Calculated properties

1. θ-Al2Cu [I4/mcm], Ir substituting for Cu, 25% Ir: r2SCAN lattice parameter a 6.014 angstrom, lattice constant c 4.895 angstrom, average bond length at the dopant site (10 nearest neighbors) 2.544 angstrom, per-atom volume change ΔV/V0 2.461 %
2. W2MoSe3STe2 [Cm]: PET-OMAD-S+D3(BJ) (machine-learned potential) formation enthalpy -0.51 eV per atom
3. SrGeN2 [P21/c], neutral vacancy on the N sublattice (3-fold site), supercell of 32 atoms: HSE06 mean outward NN displacement Δr around the defect -0.041 angstrom, displacement d_max of the most displaced host atom 0.304 angstrom
4. Ba3Ag4Sn2 [C2/m], (010) surface, 7.2 Å film: HSE06 DOS within ~0.2 eV of EF 0.490 states/eV per atom
5. vanadium trifluoride [Pm-3m], neutral vanadium interstitial, supercell of 32 atoms: r2SCAN+D3(BJ) DOS within ~0.4 eV of EF 0.655 states/eV per atom, spin polarization around the Fermi energy 100 %, M_tot per cell 21 μ_B, max. atomic spin moment ms 2.838 μ_B
6. damiaoite (PtIn2), (311) surface, 7.7 Å thick film: r2SCAN work function Φ 4.43 eV
7. Hf3Ti5N8 [R-3m], Zr replacing Hf (site 1 of 2), dopant: Zr, 16.7%: r2SCAN DOS within ~0.4 eV of EF 0.378 states/eV per atom
8. Y2Pt5Cu5 [Pmmm]: LDA DOS within ~0.4 eV of EF 0.389 states/eV per atom
9. K4CdBr6 [R-3c], neutral Cd vacancy, 44-atom cell: PBEsol M_tot per cell 2 μ_B, max. atomic spin moment ms 0.174 μ_B
10. Ti2RuNi2Al5 [P4/mmm]: PBEsol DOS within ~0.4 eV of EF 0.625 states/eV per atom
11. zinc metatitanate [P-1], neutral vacancy on the O sublattice (2-fold site), supercell of 30 atoms: HSE06 calculated maximum bandgap in the neighbourhood of the Fermi energy 3.306 eV, calculated energy of the lowest unoccupied state relative to the highest occupied state 3.306 eV; vs observed: undoped ZnTiO3 (R-3): band gap = 3.1 eV
12. MnCu2In [Fm-3m], Re substituting for Mn, 1 in 8: PBEsol (remark: doubtful) M_tot per cell 27.22 μ_B